{"formula": "MgGa2P2", "sg": "R-3m", "case": "on the lattice of MgGa2As2", "xc": "WC", "theoretical energy band gap [eV]": 0.00}